Calculated properties

1. a-InGaZnO4 model prepared by cooling at 270 K/ps, O atom (bonded to 2 In and 2 Zn; 3.59 Å from the defect) at an O vacancy holding two H (charge 0; as two H on metals; the missing O was bonded to 1 In, 1 Ga and 2 Zn; nearest metals Ga at 1.8 Å, Zn at 2.0 Å, In at 2.2 Å, Zn at 2.3 Å and In at 3.6 Å): LAK on r2SCAN geometries (remark: such values missed their lab check; a learned potential made the glass) electric quadrupole coupling constant C_Q of the O-17 nucleus 3.11 MHz